Relaxed structures from a DFT study of P substituting for Ni at the (101) twin boundary in MnP-type NiSi

They can include metastable forms and reference structures, such as a clean host or a free molecule. Learned potentials proposed many of the starting structures, and made any amorphous part.

A slab (Ni111PSi112), relaxed in r2SCAN with the first 40 atoms held:
224
Lattice="6.6893 7.5588 0 -6.6893 7.5588 0 0 0 38.27" pbc="T T F"
Ni -0.835 4.032 16.086
Ni -0.835 11.591 16.086
Ni 2.51 3.987 16.232
Si -2.513 5.596 16.167
Si 0.843 5.596 16.166
Si 4.176 5.596 16.167
Ni 2.51 11.546 16.232
Si 0.843 13.155 16.166
Ni -5.717 7.916 16.297
Ni -2.641 7.917 16.297
Ni 0.972 7.916 16.297
Ni 4.048 7.916 16.297
Ni -2.233 2.606 17.647
Ni 0.563 2.605 17.648
Ni -2.233 10.165 17.647
Ni 0.563 10.163 17.648
Si -0.835 8.24 17.679
Si 5.854 8.24 17.679
Si -4.179 8.942 17.774
Si 2.51 8.942 17.774
Si -4.178 5.164 18.203
Si 2.511 5.164 18.203
Si -0.835 4.461 18.295
Ni -2.232 6.383 18.331
Ni 0.562 6.382 18.329
Ni 4.457 6.383 18.331
Si -0.835 12.02 18.295
Ni 0.562 13.941 18.329
Ni -2.638 4.144 19.686
Ni 0.971 4.143 19.681
Ni -2.638 11.704 19.686
Ni 0.971 11.702 19.681
Si 0.845 1.825 19.814
Ni -4.18 7.777 19.752
Ni 2.509 7.777 19.752
Si -2.514 9.383 19.81
Si 0.845 9.383 19.814
Si 4.175 9.383 19.81
Ni -0.833 7.823 19.89
Ni 5.856 7.823 19.89
P 4.182 5.095 5.241
Ni 2.787 3.596 6.439
Ni -1.108 11.155 6.437
Ni -0.858 3.385 6.475
Si -4.081 5.618 6.51
Si -0.933 5.62 6.511
Ni 4.183 7.133 6.509
Ni -2.51 7.256 6.536
Ni 2.528 10.943 6.477
Si 2.323 5.795 6.591
Ni -5.638 7.272 6.564
Ni 0.626 7.271 6.562
Si -0.646 13.353 6.592
Si -4.057 8.914 7.04
Si -0.956 8.914 7.032
Si -0.781 1.175 7.062
Si 2.451 8.732 7.066
Si 0.936 3.172 7.766
Si 0.736 10.73 7.771
Si -2.509 3.075 7.863
Si -2.504 10.731 8.058
Si -2.506 6.234 8.537
Si 4.182 6.232 8.594
Si 0.743 6.293 8.583
Si 0.929 13.854 8.585
Ni -0.836 4.663 8.728
Ni 4.183 8.465 8.728
Ni -5.769 8.562 8.743
Ni 0.743 8.56 8.745
Ni 2.51 12.224 8.728
Ni 2.45 4.759 8.755
Ni -2.5 8.528 8.821
Ni -0.775 12.318 8.758
Ni -2.509 3.174 10.144
Ni 0.843 3.196 10.134
Ni 2.471 6.926 10.145
Ni 0.828 10.755 10.137
Ni -4.126 6.917 10.165
Ni -0.889 6.914 10.172
Ni 5.887 6.924 10.151
Si -0.821 1.609 10.265
Si -4.17 9.186 10.33
Si 2.49 9.172 10.254
Ni -2.508 10.803 10.259
Si -0.847 9.18 10.35
Si -0.844 4.689 10.972
Si 2.483 4.731 10.998
Si -0.807 12.284 11.004
Si 2.52 12.255 10.968
Si -5.825 6.634 11.704
Si -2.506 6.612 11.744
Si 0.805 6.635 11.706
Si 4.182 6.657 11.682
Si 0.834 2.18 12.264
Si -2.506 9.736 12.331
Si 0.838 9.738 12.268
Si 4.185 9.716 12.255
Ni 2.498 8.154 12.43
Ni 0.828 4.427 12.549
Ni -4.18 8.159 12.459
Ni -0.835 8.157 12.504
Ni 5.867 8.152 12.469
Ni -2.512 12.005 12.547
Ni -2.512 4.41 12.554
Ni 0.861 11.986 12.55
Ni -0.841 2.782 13.839
Ni 2.514 10.376 13.846
Ni 2.497 2.83 13.859
Ni -0.824 10.351 13.855
Ni -5.851 6.643 13.977
Ni -2.505 6.643 13.992
Ni 0.826 6.643 13.977
Ni 4.186 6.64 13.961
Si -0.839 5.073 14.114
Si -0.831 12.639 14.111
Si -4.177 5.069 14.176
Si 2.505 5.079 14.172
Si -4.182 8.188 14.681
Si 2.51 8.176 14.664
Si -0.833 8.15 14.808
Si 5.853 8.142 14.785
Si 0.826 2.521 15.405
Si -2.507 10.086 15.404
Si 0.843 10.081 15.406
Si 4.184 10.075 15.402
Si -2.506 6.312 20.572
Si 0.837 6.308 20.568
Si 4.186 6.308 20.573
Si 0.829 13.866 20.57
Si -0.834 4.373 21.174
Si -0.832 11.93 21.184
Si 2.51 4.407 21.303
Si 2.508 11.97 21.303
Si -4.184 8.866 21.806
Si 2.516 8.86 21.809
Si -0.843 1.306 21.867
Si -0.828 8.865 21.866
Ni -2.505 2.871 22.014
Ni 0.827 2.872 22.002
Ni -2.501 10.427 22.004
Ni 0.839 10.428 22.006
Ni -4.19 6.615 22.123
Ni -0.83 6.577 22.123
Ni 2.512 6.61 22.125
Ni -0.835 14.135 22.134
Ni -5.861 8.22 23.436
Ni -2.511 8.217 23.422
Ni 0.86 8.216 23.439
Ni 4.177 8.218 23.449
Ni -0.832 4.372 23.483
Ni 2.511 4.378 23.534
Ni -0.825 11.938 23.499
Ni 2.502 11.937 23.534
Si -2.507 5.947 23.651
Si 0.837 5.959 23.683
Si 4.187 5.956 23.685
Si 0.837 13.53 23.706
Si -2.514 2.863 24.285
Si 0.824 2.861 24.27
Si -2.497 10.42 24.266
Si 0.849 10.416 24.273
Si -0.83 0.937 25.023
Si -4.19 8.501 24.977
Si -0.824 8.501 24.976
Si 2.511 8.497 25.034
Si -0.844 5.396 25.618
Si -0.813 12.969 25.646
Si -4.2 5.4 25.664
Si 2.513 5.42 25.653
Ni -2.514 6.992 25.729
Ni -0.842 3.14 25.85
Ni 2.509 3.156 25.821
Ni 0.827 6.992 25.81
Ni 4.191 6.994 25.789
Ni -0.816 10.711 25.831
Ni -5.85 6.99 25.856
Ni 2.499 10.705 25.869
Ni -2.51 4.719 27.192
Ni 0.822 4.778 27.173
Ni 4.221 4.785 27.179
Ni -4.167 8.465 27.228
Ni -0.829 8.498 27.233
Ni -0.825 0.934 27.3
Ni 2.489 8.49 27.306
Ni 0.813 12.344 27.267
Si 0.851 2.498 27.4
Si -2.507 10.09 27.381
Si 4.171 10.048 27.485
Si 0.838 10.074 27.456
Si -2.473 6.915 27.928
Si 4.209 6.964 28.037
Si 0.784 6.985 28.132
Si -5.81 6.993 28.212
Si 2.477 5.087 28.728
Si -0.832 5.023 28.771
Si -4.171 5.057 28.789
Si -0.826 12.623 28.93
Si -4.081 9.523 29.259
Si -0.96 9.587 29.288
Si -0.807 2.008 29.395
Ni 0.917 3.497 29.444
Si 2.49 9.506 29.478
Ni 0.794 11.067 29.534
Ni -2.576 11.227 29.525
Ni -2.522 3.563 29.6
Ni 2.592 7.217 29.579
Ni -3.869 7.256 29.625
Ni -1.039 7.258 29.605
Ni 5.763 7.248 29.677
Si 4.202 5.841 30.656
Ni -4.465 5.14 30.978
Ni -0.439 5.057 30.952
Ni 2.101 5.109 31.003
Si -5.696 7.103 31.046
Si 0.768 6.992 31.102
Ni -0.106 9.102 31.209
Si -2.438 6.012 31.268
Ni -4.501 9.118 31.328
Si -2.322 8.423 31.384
Si 4.282 9.536 31.35
Ni -0.271 1.4 31.473
Ni 2.277 8.655 31.588
Si 1.504 10.713 31.703
Si 0.819 3.325 31.774
